r2SCAN gives Pd2In3 [P-3m1, no. 164] (r2SCAN-relaxed structure) a ballistic-limit conductance per cross-sectional area, current crossing the (0001) plane of 0.421 ×10¹⁵ S/m², a ballistic-limit conductance per cross-sectional area, current crossing the (10-10) plane of 0.539 ×10¹⁵ S/m², a ballistic-limit conductance per cross-sectional area, current crossing the (11-20) plane of 0.524 ×10¹⁵ S/m² and a ballistic-limit conductance per cross-sectional area, current crossing the (10-11) plane of 0.517 ×10¹⁵ S/m².
HSE06 gives CrSi2-type TaGe2 (r2SCAN-relaxed structure) a ballistic-limit conductance per cross-sectional area, current crossing the (0001) plane of 0.389 ×10¹⁵ S/m², a ballistic-limit conductance per cross-sectional area, current crossing the (10-10) plane of 0.428 ×10¹⁵ S/m², a ballistic-limit conductance per cross-sectional area, current crossing the (11-20) plane of 0.444 ×10¹⁵ S/m² and a ballistic-limit conductance per cross-sectional area, current crossing the (10-11) plane of 0.440 ×10¹⁵ S/m².